Relaxed structures from a DFT study of an O vacancy near the interface of SiO2 on the polar faces of Al0.25Ga0.75N

They can include metastable forms and reference structures, such as a clean host or a free molecule. Learned potentials proposed many of the starting structures, and made any amorphous part.

A periodic cell (Al20Ga59H6N75O72Si33, charge +1, net moment 1 μB), relaxed in r2SCAN:
265
Lattice="11.4786 0 0 -0.4415 11.4701 0 0.8757 -0.6175 24.9292" pbc="T T T"
N 2.296 8.845 0.447
N 8.498 7.185 0.496
N 4.625 11.067 0.571
N 9.403 4.163 0.677
N 6.242 4.904 0.739
N 3.296 5.727 0.714
N 0.159 6.453 0.701
N 5.426 7.941 0.675
N 1.034 3.403 0.843
N 10.755 9.572 0.843
N 7.788 10.333 0.833
N 1.881 0.423 0.864
N 10.376 1.139 0.923
N 7.223 1.912 0.857
N 4.13 2.706 0.945
Ga 8.031 5.413 1.246
Ga 10.295 7.72 1.23
Ga 4.096 9.306 1.204
Ga 6.792 0.092 1.333
Ga 3.748 0.856 1.297
Ga 11.153 4.707 1.33
Ga 1.92 7.037 1.261
Ga 7.22 8.525 1.298
Al 1.051 10.075 1.28
Ga 9.012 2.399 1.391
Ga 2.786 3.986 1.419
Al 5.02 6.185 1.368
Al 9.486 10.863 1.431
Al 0.595 1.666 1.451
Ga 5.908 3.18 1.487
N 8.031 5.461 3.235
N 10.275 7.734 3.213
N 7.155 8.497 3.248
N 4.104 9.238 3.213
N 1.1 9.996 3.199
N 6.77 0.101 3.288
N 3.725 0.868 3.278
N 0.626 1.659 3.317
N 8.97 2.42 3.339
N 11.168 4.705 3.278
N 5.004 6.233 3.273
N 1.972 7.027 3.252
N 9.443 10.807 3.306
N 5.905 3.221 3.402
N 2.807 4.014 3.356
Ga 1.949 0.341 3.865
Ga 10.32 1.141 3.911
Ga 7.204 1.887 3.948
Ga 4.119 2.67 3.933
Ga 1.03 3.454 3.933
Ga 9.39 4.225 3.91
Al 6.316 4.99 3.91
Al 3.26 5.764 3.903
Ga 0.167 6.493 3.865
Ga 8.51 7.234 3.875
Al 5.42 8.002 3.856
Al 2.381 8.773 3.873
Ga 10.782 9.515 3.855
Ga 7.655 10.287 3.896
Ga 4.571 11.032 3.903
N 1.934 0.353 5.82
N 10.31 1.134 5.85
N 6.318 4.989 5.81
N 3.226 5.778 5.815
N 0.191 6.465 5.849
N 8.513 7.258 5.831
N 5.407 8.043 5.775
N 2.401 8.755 5.81
N 10.773 9.528 5.814
N 7.181 1.856 5.888
N 4.107 2.67 5.88
N 0.992 3.466 5.867
N 9.439 4.236 5.861
N 7.612 10.324 5.857
N 4.591 11.021 5.878
Ga 0.611 1.647 6.436
Ga 8.967 2.422 6.428
Ga 2.774 3.98 6.448
Al 11.179 4.713 6.445
Al 1.926 7.006 6.427
Ga 10.295 7.744 6.424
Al 4.135 9.27 6.446
Ga 1.06 10.043 6.441
Ga 9.416 10.802 6.411
Al 6.757 0.106 6.461
Ga 3.7 0.86 6.458
Ga 5.892 3.203 6.477
Ga 8.073 5.477 6.503
Ga 5.006 6.262 6.494
Ga 7.171 8.52 6.475
N 8.957 2.413 8.349
N 11.179 4.683 8.338
N 6.75 0.127 8.361
N 3.669 0.909 8.422
N 0.641 1.607 8.382
N 5.859 3.243 8.442
N 2.8 3.944 8.393
N 1.93 6.999 8.352
N 10.261 7.76 8.37
N 7.13 8.495 8.448
N 4.17 9.247 8.376
N 1.066 10.106 8.441
N 9.412 10.795 8.356
N 8.026 5.455 8.462
N 5.054 6.261 8.497
Ga 10.299 1.145 8.905
Al 4.109 2.701 8.928
Ga 0.113 6.478 8.935
Al 1.946 0.413 8.992
Ga 7.2 1.922 9.013
Ga 1.025 3.408 9.034
Ga 9.406 4.18 9.011
Ga 3.271 5.705 9.039
Ga 2.395 8.783 8.956
Ga 10.735 9.528 8.964
Ga 7.628 10.298 8.971
Ga 4.559 11.063 9.012
Al 6.313 4.966 9.126
Ga 8.504 7.245 9.085
Al 5.425 8.019 9.143
N 10.284 1.162 10.808
N 4.07 2.745 10.773
N 9.424 4.107 10.93
N 0.149 6.511 10.861
N 7.664 10.307 10.911
N 1.96 0.426 10.956
N 7.247 1.922 10.974
N 0.982 3.308 10.993
N 3.196 5.753 11.034
N 8.531 7.241 11.031
N 2.36 8.753 10.997
N 10.749 9.559 10.956
N 4.534 11.046 10.994
N 6.305 4.946 11.101
N 5.359 8.086 11.121
Al 1.863 6.981 11.214
Ga 1.042 10.097 11.296
Ga 9.422 10.865 11.331
Ga 3.79 1.004 11.441
Ga 11.191 4.685 11.503
Ga 6.781 0.135 11.551
Al 0.505 1.536 11.563
Al 9.009 2.371 11.559
Ga 5.813 3.097 11.558
Ga 2.736 3.909 11.658
Ga 8.156 5.411 11.662
Ga 10.309 7.741 11.725
Ga 7.224 8.537 11.672
Al 4.038 9.363 11.725
Ga 4.976 6.24 11.801
O 5.107 1.994 13.016
O 11.591 0.736 13.092
O 9.282 2.02 13.237
H 2.806 3.818 13.178
O 11.397 5.138 13.242
H 10.538 7.916 13.231
O 6.848 -0.176 13.32
O 8.697 5.24 13.377
O 3.362 9.716 13.379
O 7.491 8.847 13.456
O 4.986 6.154 13.643
Si 10.24 0.961 13.992
O 8.956 10.987 14.048
Si 7.427 10.32 14.085
Si 10.094 5.198 14.178
Si 5.192 2.254 14.62
O 6.419 3.305 14.862
Si 3.239 9.305 14.927
O 3.746 2.749 15.114
Si 4.312 6.327 15.092
O 10.172 3.933 15.178
O 10.134 6.489 15.185
O 3.621 7.801 15.172
O 3.073 5.282 15.275
O 5.436 0.889 15.482
O 10.742 1.429 15.455
O 1.2 3.296 15.645
O 6.672 10.237 15.57
Si 2.729 3.789 15.819
O 1.973 9.656 15.855
Si 5.237 10.855 15.919
Si 11.13 2.928 15.97
O 7.846 5.434 15.964
Si 7.208 3.927 16.151
Si 9.008 6.564 16.324
O 5.284 6.35 16.404
O 8.666 8.161 16.523
O 10.968 9.581 16.587
O 8.243 2.836 16.738
Si 0.998 9.414 17.183
O 6.073 4.073 17.307
Si 9.519 9.312 17.3
O 3.047 3.765 17.381
O 4.648 10.499 17.356
O 10.726 2.997 17.55
O 8.621 10.653 17.521
Si 5.723 5.582 17.786
O 9.567 6.108 17.775
O 1.161 7.964 17.925
Si 9.186 2.845 18.074
O 1.382 10.581 18.252
O 7.033 6.141 18.592
Si 3.156 4.579 18.755
O 4.471 5.533 18.792
O 9.946 8.872 18.805
Si 5.316 -0.461 18.915
O 6.874 -0.09 18.922
Si 8.473 -0.06 18.856
O 8.994 1.458 18.859
O 1.872 5.547 18.911
Si 8.56 5.659 18.968
O 4.465 0.897 19.132
O 8.708 4.044 19.064
Si 1.455 7.064 19.276
Si 1.629 -0.396 19.803
O 3.31 3.401 19.83
O 4.458 9.751 19.842
O 2.712 7.756 20.016
O 2.084 1.132 20.054
Si 3.552 1.839 20.121
Si 9.929 9.784 20.156
O 8.561 10.63 20.174
O 11.12 10.872 20.198
O 9.035 6.369 20.327
O 11.669 6.899 20.297
Si 3.276 9.082 20.743
O 2.078 10.168 20.798
Si 10.271 7.086 21.087
O 10.044 8.675 21.3
O 4.352 1.907 21.514
O 5.82 -0.236 22.059
O 3.656 8.68 22.269
Si 5.269 1.165 22.597
O 10.176 6.468 22.614
O 6.174 8.639 23.135
O 5.356 4.183 23.228
O 1.56 7.319 23.235
O 11.505 4.257 23.279
O 2.762 4.716 23.332
O 6.462 1.943 23.375
O 10.199 1.913 23.378
O 8.795 4.112 23.368
O 7.426 6.261 23.389
O 1.564 0.891 23.489
O 4.701 6.611 23.528
Ga 6.033 10.375 23.504
O 8.218 -0.557 23.551
O 8.757 8.334 23.561
Si 2.695 8.389 23.565
O 10.354 10.354 23.601
O 4.15 0.633 23.727
Ga 7.032 3.731 23.72
Ga 1.193 5.576 23.674
Si 8.982 6.751 23.684
O 1.994 9.87 23.675
Si 10.219 3.46 23.787
Si 4.214 5.083 23.838
Si 6.17 7.242 23.824
Ga 11.295 0.597 23.869
Si 2.725 -0.05 24.033
Si 8.88 9.864 23.988
H 1.938 2.775 24.746
H 8.06 1.27 24.76
H 11.576 9.047 24.751
H 5.099 2.137 24.86

A periodic cell (Al20Ga59H6N75O72Si33, charge +2), relaxed in r2SCAN:
265
Lattice="11.4786 0 0 -0.4415 11.4701 0 0.8757 -0.6175 24.9292" pbc="T T T"
N 2.312 8.846 0.444
N 8.504 7.188 0.49
N 4.635 11.069 0.582
N 9.414 4.165 0.675
N 6.25 4.9 0.741
N 3.306 5.723 0.718
N 0.172 6.455 0.704
N 5.43 7.939 0.679
N 10.766 9.572 0.845
N 7.794 10.341 0.839
N 1.892 0.42 0.862
N 10.385 1.139 0.929
N 7.233 1.911 0.863
N 4.139 2.699 0.949
N 1.043 3.399 0.851
Ga 8.04 5.412 1.249
Ga 10.303 7.719 1.235
Ga 4.106 9.305 1.216
Ga 3.756 0.852 1.316
Ga 11.163 4.706 1.337
Ga 1.933 7.035 1.27
Ga 7.225 8.527 1.303
Al 1.063 10.07 1.286
Ga 6.8 0.095 1.354
Ga 9.021 2.401 1.4
Ga 2.796 3.981 1.429
Al 5.029 6.18 1.377
Al 9.495 10.862 1.441
Al 0.605 1.661 1.462
Ga 5.916 3.177 1.496
N 8.038 5.451 3.239
N 10.282 7.724 3.219
N 4.111 9.23 3.225
N 1.108 9.987 3.207
N 6.776 0.093 3.304
N 3.731 0.858 3.292
N 0.634 1.647 3.328
N 8.977 2.412 3.347
N 11.176 4.695 3.285
N 5.011 6.222 3.283
N 1.981 7.016 3.261
N 7.162 8.489 3.253
N 9.45 10.798 3.315
N 5.911 3.21 3.411
N 2.816 4.003 3.365
Ga 1.955 0.33 3.881
Ga 10.325 1.132 3.922
Ga 4.127 2.659 3.948
Ga 1.038 3.444 3.943
Ga 9.396 4.216 3.92
Al 6.323 4.978 3.921
Al 3.268 5.752 3.916
Ga 0.174 6.483 3.874
Ga 8.515 7.223 3.881
Al 5.428 7.99 3.867
Al 2.389 8.761 3.884
Ga 10.788 9.505 3.863
Ga 7.662 10.276 3.907
Ga 4.577 11.022 3.919
Ga 7.211 1.88 3.963
N 1.939 0.335 5.84
N 6.324 4.969 5.825
N 3.232 5.757 5.832
N 8.516 7.24 5.839
N 5.412 8.024 5.789
N 2.406 8.735 5.825
N 10.775 9.512 5.825
N 10.312 1.119 5.861
N 7.185 1.839 5.904
N 4.114 2.651 5.897
N 1 3.449 5.88
N 9.444 4.219 5.874
N 0.197 6.448 5.861
N 7.614 10.307 5.869
N 4.595 11.003 5.896
Ga 0.611 1.631 6.445
Ga 8.97 2.406 6.445
Al 1.932 6.984 6.44
Ga 10.296 7.725 6.429
Ga 1.063 10.021 6.45
Ga 9.416 10.787 6.421
Al 6.762 0.088 6.476
Ga 3.705 0.843 6.477
Ga 5.897 3.186 6.497
Ga 2.782 3.958 6.466
Al 11.184 4.693 6.455
Ga 8.078 5.459 6.517
Ga 5.013 6.241 6.509
Ga 7.178 8.502 6.487
Al 4.141 9.25 6.457
N 6.75 0.103 8.381
N 0.635 1.586 8.393
N 8.957 2.391 8.37
N 2.809 3.911 8.418
N 11.183 4.658 8.35
N 1.937 6.971 8.374
N 10.258 7.734 8.378
N 4.174 9.218 8.393
N 9.406 10.775 8.369
N 3.671 0.882 8.453
N 5.862 3.218 8.466
N 8.029 5.431 8.482
N 5.061 6.23 8.52
N 7.135 8.47 8.463
N 1.065 10.073 8.461
Ga 10.296 1.12 8.924
Ga 0.111 6.454 8.937
Al 1.934 0.386 8.983
Ga 7.201 1.896 9.036
Al 4.121 2.675 8.962
Ga 1.028 3.384 9.047
Ga 9.411 4.159 9.027
Ga 2.402 8.753 8.966
Ga 10.721 9.502 8.964
Ga 7.625 10.273 8.993
Ga 4.566 11.029 9.024
Ga 3.279 5.672 9.055
Ga 8.505 7.22 9.104
Al 6.322 4.936 9.154
Al 5.434 7.989 9.152
N 10.28 1.131 10.834
N 4.09 2.696 10.823
N 1.932 0.388 10.949
N 0.147 6.488 10.86
N 7.65 10.278 10.938
N 7.25 1.886 10.996
N 0.99 3.282 11.009
N 9.434 4.084 10.95
N 2.366 8.721 11.044
N 10.73 9.531 10.957
N 4.526 11 11.027
N 6.316 4.911 11.142
N 3.198 5.709 11.06
N 8.533 7.215 11.058
N 5.369 8.05 11.131
Al 1.863 6.939 11.216
Ga 1.024 10.056 11.255
Ga 3.748 0.939 11.371
Ga 9.406 10.836 11.355
Ga 11.203 4.665 11.513
Ga 6.773 0.111 11.591
Al 0.5 1.517 11.575
Al 9.008 2.349 11.57
Ga 5.831 3.056 11.628
Ga 2.742 3.863 11.692
Ga 8.173 5.384 11.697
Ga 10.315 7.716 11.727
Ga 7.228 8.508 11.703
Al 4.06 9.308 11.74
Ga 4.981 6.209 11.8
O 11.602 0.77 13.13
O 5.23 2.013 13.129
H 2.831 3.711 13.21
O 11.472 5.163 13.242
H 10.574 7.911 13.229
O 9.264 2.029 13.26
O 6.808 -0.23 13.359
O 8.774 5.228 13.405
O 7.472 8.814 13.501
O 3.463 9.593 13.487
O 4.942 6.253 13.651
Si 10.226 0.961 13.991
O 8.955 10.971 13.994
Si 7.42 10.298 14.103
Si 10.179 5.216 14.191
Si 5.345 2.293 14.714
O 6.366 3.566 14.833
Si 2.957 9.016 14.85
Si 4.257 6.213 15.089
O 10.307 3.969 15.209
O 3.168 5.028 15.229
O 10.191 6.52 15.19
O 3.289 7.555 15.232
O 3.848 2.505 15.299
O 10.672 1.402 15.483
O 6.779 10.261 15.647
O 5.983 1.138 15.708
O 1.264 3.089 15.693
Si 2.791 3.588 15.876
O 7.818 5.598 15.929
O 1.957 9.679 15.859
Si 11.16 2.872 15.99
Si 7.198 4.098 16.116
Si 9.02 6.666 16.273
Si 6.245 -0.241 16.436
O 5.198 6.394 16.412
O 8.676 8.27 16.409
O 10.999 9.614 16.497
O 8.263 3.003 16.639
O 4.433 10.604 17.096
Si 0.971 9.427 17.189
Si 9.543 9.397 17.177
O 6.099 4.164 17.32
O 8.75 10.821 17.333
O 3.018 3.738 17.448
O 10.71 2.971 17.567
Si 5.673 5.649 17.802
O 9.52 6.248 17.756
O 1.122 7.972 17.894
Si 9.143 2.966 18.008
O 6.791 -0.111 18.16
O 1.342 10.596 18.251
Si 8.458 0.035 18.603
O 6.976 6.254 18.585
Si 5.082 -0.444 18.689
O 9.89 8.98 18.704
O 8.771 1.578 18.764
Si 3.11 4.6 18.792
O 4.422 5.559 18.806
O 1.818 5.567 18.939
Si 8.511 5.773 18.935
O 4.471 0.986 19.048
O 8.682 4.156 19.003
Si 1.412 7.096 19.269
O 4.373 9.83 19.712
Si 1.546 -0.372 19.802
O 3.269 3.44 19.891
O 2.7 7.798 19.946
O 8.379 10.692 19.945
O 2.082 1.133 20.023
Si 3.531 1.873 20.118
Si 9.796 9.871 20.063
O 11.007 10.951 20.141
O 8.988 6.447 20.305
O 11.617 7.037 20.282
Si 3.226 9.116 20.708
O 1.994 10.167 20.775
Si 10.205 7.183 21.07
O 9.878 8.774 21.217
O 4.376 1.87 21.471
O 5.835 -0.252 22.049
O 3.658 8.701 22.204
Si 5.284 1.153 22.587
O 10.156 6.546 22.579
O 6.146 8.645 23.143
O 5.368 4.195 23.224
O 1.606 7.311 23.208
O 11.485 4.309 23.264
O 2.769 4.698 23.338
O 6.471 1.946 23.35
O 10.232 1.929 23.364
O 8.799 4.121 23.364
O 7.42 6.271 23.385
O 8.227 -0.549 23.538
O 1.573 0.876 23.477
O 4.686 6.62 23.527
Si 2.734 8.385 23.548
Ga 6.042 10.382 23.523
O 8.735 8.351 23.569
O 10.359 10.359 23.597
O 4.159 0.641 23.71
Ga 7.039 3.733 23.724
Ga 1.214 5.581 23.682
Si 8.974 6.768 23.684
O 2.036 9.867 23.656
Si 10.228 3.475 23.785
Si 4.218 5.08 23.844
Si 6.162 7.245 23.83
Ga 11.305 0.603 23.882
Si 2.74 -0.052 24.034
Si 8.886 9.877 23.998
H 8.07 1.265 24.767
H 1.952 2.772 24.754
H 11.586 9.048 24.753
H 5.101 2.125 24.864

A periodic cell (Al20Ga59H6N75O72Si33, charge +1, net moment 1 μB), relaxed in r2SCAN:
265
Lattice="11.4786 0 0 -0.4415 11.4701 0 0.8757 -0.6175 24.9292" pbc="T T T"
N 2.284 8.843 0.431
N 8.48 7.188 0.504
N 4.612 11.065 0.574
N 9.388 4.162 0.674
N 6.228 4.899 0.733
N 3.282 5.722 0.712
N 0.144 6.451 0.696
N 5.412 7.938 0.676
N 1.021 3.399 0.84
N 10.745 9.571 0.835
N 7.775 10.329 0.831
N 1.868 0.416 0.851
N 10.364 1.137 0.923
N 7.21 1.91 0.855
N 4.119 2.701 0.94
Ga 8.016 5.41 1.249
Ga 10.282 7.72 1.23
Ga 4.081 9.302 1.204
Ga 6.781 0.091 1.337
Ga 3.733 0.853 1.299
Ga 11.139 4.704 1.329
Ga 1.906 7.035 1.255
Ga 7.203 8.524 1.307
Al 1.041 10.07 1.277
Al 0.584 1.662 1.449
Ga 8.999 2.398 1.393
Ga 2.773 3.981 1.419
Al 5.007 6.18 1.367
Al 9.475 10.86 1.43
Ga 5.895 3.177 1.489
N 8.02 5.462 3.237
N 1.96 7.029 3.245
N 10.263 7.736 3.21
N 4.092 9.239 3.211
N 1.089 9.998 3.195
N 6.76 0.103 3.289
N 3.712 0.869 3.278
N 0.617 1.66 3.315
N 8.959 2.421 3.338
N 11.157 4.705 3.276
N 4.993 6.233 3.27
N 7.143 8.499 3.253
N 9.432 10.807 3.304
N 5.893 3.221 3.403
N 2.795 4.014 3.354
Ga 1.937 0.342 3.87
Ga 10.309 1.141 3.911
Ga 4.107 2.672 3.936
Ga 1.019 3.456 3.937
Ga 9.38 4.227 3.914
Al 6.303 4.992 3.913
Al 3.248 5.766 3.901
Ga 0.155 6.496 3.864
Ga 8.5 7.236 3.88
Al 5.408 8.002 3.859
Al 2.37 8.774 3.872
Ga 10.77 9.515 3.856
Ga 7.645 10.289 3.901
Ga 4.559 11.034 3.904
Ga 7.194 1.89 3.953
N 1.922 0.358 5.825
N 10.3 1.138 5.847
N 6.306 4.995 5.812
N 3.216 5.782 5.808
N 0.18 6.473 5.842
N 8.506 7.264 5.835
N 5.396 8.045 5.777
N 2.391 8.76 5.804
N 10.761 9.531 5.812
N 7.174 1.862 5.892
N 4.097 2.676 5.882
N 0.982 3.474 5.872
N 9.431 4.24 5.864
N 7.602 10.329 5.859
N 4.581 11.026 5.878
Ga 0.596 1.654 6.441
Ga 8.963 2.427 6.436
Al 1.915 7.01 6.423
Ga 10.289 7.749 6.435
Al 4.124 9.273 6.446
Ga 1.047 10.043 6.445
Ga 9.408 10.807 6.415
Al 6.749 0.11 6.463
Ga 3.69 0.867 6.46
Ga 5.882 3.21 6.48
Ga 2.767 3.991 6.455
Al 11.171 4.727 6.451
Ga 8.063 5.482 6.503
Ga 4.991 6.266 6.503
Ga 7.161 8.524 6.479
N 11.173 4.71 8.343
N 1.921 7.005 8.333
N 6.741 0.134 8.362
N 3.66 0.918 8.428
N 0.624 1.621 8.386
N 8.959 2.422 8.36
N 5.851 3.253 8.443
N 2.797 3.963 8.4
N 10.26 7.769 8.384
N 4.16 9.251 8.371
N 1.05 10.105 8.439
N 9.403 10.805 8.356
N 8.016 5.462 8.46
N 5.037 6.267 8.506
N 7.122 8.501 8.451
Ga 10.288 1.141 8.932
Al 4.102 2.716 8.931
Al 1.927 0.413 8.969
Ga 7.196 1.933 9.005
Ga 1.018 3.431 9.023
Ga 9.404 4.198 9.012
Ga 0.128 6.502 8.967
Ga 2.383 8.774 8.963
Ga 10.716 9.542 8.985
Ga 7.626 10.306 8.975
Ga 4.551 11.06 9.003
Al 6.304 4.978 9.13
Ga 3.244 5.734 9.071
Ga 8.5 7.25 9.084
Al 5.414 8.024 9.143
N 10.283 1.157 10.843
N 4.069 2.75 10.785
N 1.935 0.429 10.923
N 9.427 4.133 10.932
N 0.161 6.541 10.893
N 7.65 10.319 10.906
N 7.251 1.936 10.961
N 0.984 3.349 10.974
N 8.525 7.246 11.028
N 2.361 8.769 10.969
N 10.728 9.579 10.981
N 4.524 11.05 10.999
N 6.305 4.958 11.103
N 3.177 5.779 11.07
N 5.353 8.091 11.124
Ga 1.034 10.095 11.279
Ga 3.747 0.991 11.36
Al 1.854 7.021 11.4
Ga 9.395 10.871 11.439
Ga 6.765 0.155 11.522
Al 0.524 1.589 11.523
Al 9.009 2.398 11.543
Ga 11.192 4.715 11.515
Ga 5.821 3.112 11.558
Ga 7.213 8.54 11.641
Ga 2.733 3.926 11.668
Ga 8.155 5.424 11.678
Ga 10.297 7.756 11.735
Al 4.023 9.361 11.738
Ga 4.971 6.244 11.812
O 5.203 2.065 13.042
O 11.714 0.973 13.131
O 9.29 2.123 13.238
H 2.791 3.776 13.185
H 10.481 7.919 13.248
O 6.898 -0.134 13.303
O 11.396 5.146 13.267
O 8.701 5.27 13.401
O 7.552 8.876 13.425
O 3.397 9.644 13.409
O 4.999 6.128 13.655
O 9.091 11.038 13.707
Si 10.308 1.085 13.924
Si 7.55 10.376 13.951
Si 10.096 5.221 14.206
Si 2.601 8.74 14.507
Si 5.257 2.331 14.624
O 6.444 3.401 14.91
O 3.781 2.683 15.146
Si 4.312 6.284 15.101
O 10.193 3.964 15.226
O 10.127 6.513 15.223
O 3.626 7.752 15.228
O 3.086 5.211 15.258
O 5.635 0.984 15.513
O 10.669 1.428 15.461
O 7.007 10.398 15.535
O 1.21 3.225 15.662
O 1.769 9.432 15.726
Si 2.741 3.73 15.819
Si 11.127 2.915 15.99
O 7.872 5.428 16.031
Si 6.175 -0.345 16.095
Si 7.235 3.934 16.225
O 5.288 6.284 16.416
Si 9.01 6.574 16.373
O 8.588 8.152 16.58
O 10.846 9.584 16.669
O 8.25 2.804 16.794
Si 0.911 9.319 17.129
O 4.96 10.532 17.323
O 3.071 3.733 17.379
O 6.11 4.051 17.393
Si 9.42 9.291 17.395
O 10.74 2.974 17.575
O 8.538 10.641 17.672
Si 5.723 5.567 17.823
O 9.578 6.136 17.827
O 1.036 7.885 17.914
Si 9.209 2.844 18.125
O 1.426 10.488 18.152
O 7.028 6.147 18.632
Si 3.155 4.551 18.75
O 4.458 5.52 18.814
O 1.857 5.5 18.891
O 9.826 8.809 18.886
Si 4.934 10.996 18.946
Si 8.502 -0.033 19.03
O 9.038 1.475 18.953
Si 8.561 5.677 19.008
O 6.901 -0.02 19.131
O 4.458 0.847 19.063
O 8.728 4.06 19.09
Si 1.413 7.01 19.256
Si 1.66 -0.446 19.69
O 3.313 3.367 19.817
O 4.469 9.692 19.772
O 2.079 1.096 19.927
O 2.678 7.74 19.947
Si 3.545 1.796 20.062
O 11.154 10.816 20.088
Si 9.954 9.751 20.209
O 11.666 6.817 20.317
O 8.619 10.651 20.326
O 9.021 6.379 20.378
Si 3.271 9.044 20.69
O 2.112 10.169 20.726
Si 10.288 7.058 21.125
O 10.147 8.657 21.352
O 4.337 1.835 21.457
O 5.788 -0.277 22.061
O 3.635 8.632 22.215
Si 5.252 1.142 22.576
O 10.177 6.449 22.651
O 6.149 8.632 23.137
O 5.335 4.162 23.23
O 1.543 7.314 23.227
O 6.452 1.928 23.332
O 11.496 4.24 23.276
O 2.746 4.714 23.329
O 10.182 1.905 23.377
O 8.777 4.096 23.361
O 7.415 6.257 23.393
O 1.548 0.882 23.479
O 4.692 6.598 23.523
O 8.743 8.334 23.547
Si 2.689 8.38 23.537
Ga 6.016 10.366 23.518
O 8.199 -0.562 23.552
O 2.015 9.872 23.632
O 10.335 10.355 23.596
O 4.133 0.653 23.718
Ga 7.015 3.713 23.713
Ga 1.174 5.57 23.672
Si 8.967 6.752 23.698
Si 10.203 3.453 23.785
Si 4.198 5.073 23.838
Si 6.156 7.234 23.827
Ga 11.282 0.596 23.873
Si 2.716 -0.051 24.02
Si 8.864 9.862 23.988
H 1.925 2.774 24.743
H 11.565 9.044 24.743
H 8.052 1.265 24.758
H 5.078 2.129 24.855
